formula	symmetry	system	theory	work function [eV]
(0 1 1)-oriented CaIn₄Ir surface	Pmma	-	r²SCAN	3.17
(1 1 0)-oriented In₃Pt₅ surface	Cmmm	-	r²SCAN	4.66
(1 0 1)-oriented CoPdPt₂ surface	P4/mmm	-	r²SCAN	4.95
(1 0 1)-oriented PdY₂ surface	I4/mcm	-	r²SCAN	3.04
(0 0 1)-oriented RhSb surface	Pnma	-	r²SCAN	4.69
(0 1 0)-oriented CoH₃Zr surface	Cmcm	-	r²SCAN	3.18
(1 0 9)-oriented Pd₂ZnZr₆ surface	I4/mmm	-	r²SCAN	3.94
NbNiAg	P4/nmm	(001) surface, no spin	r²SCAN	4.56
(1 0 1)-oriented Ge₅La₂Ru₃ surface	Ibam	-	r²SCAN	3.88
HfMo7	C2/m	(021) surface	r²SCAN	4.18
(101̄2)-oriented Au₂B₂NaPt₆Y surface	P6/mmm	-	r²SCAN	4.57
(1 1 2)-oriented Au₂Na₂TbTe₄ surface	C2/m	-	r²SCAN	4.63